Crystal  Symmetry  Case  measured  Theory  Remark  Work function [eV]
Ba2AgIn2  C2/m  (010) surface, 7.8 Å film  -  r2SCAN  -  2.4
tungsten dioxide(110)  Fm-3m  thickness t = 13.8 Å  WO2 (P21/c): work function = 4.95 eV  r2SCAN  -  4.0
MgPtIn  -  (110)-oriented slab, around 11 angstroms thick, outermost indium swapped out for cadmium  -  r2SCAN  -  3.9
MoCoNi2(001)  Cmcm  thickness t = 4.1 Å  -  HSE06  -  5.1
HfZrSn(010)  Pnma  thickness t = 9.6 Å  -  HISS+SOC  -  4.2
Sr2PtAl(11-20)  R3m  thickness t = 6.5 Å  -  optB88-vdW  -  3.0
Y4C2Te(11-20)  R-3m  thickness t = 9.2 Å  -  HSE06  -  3.1
TaPtS2Se2  Cm  sheet, 2 layers  -  HSE12s  doubtful  4.8
CaZn3Ga  I4mm  (100) surface, 8.3 Å film  -  WC  -  3.5
Sc2CuGe2(010)  C2/m  thickness t = 8.1 Å  -  r2SCAN  -  4.0
PtCu5Zn6(001)  Immm  thickness t = 5.7 Å  -  r2SCAN  -  4.6
Mg5YAg6(001)  P2/m  thickness t = 21.3 Å  -  OFR2  -  4.0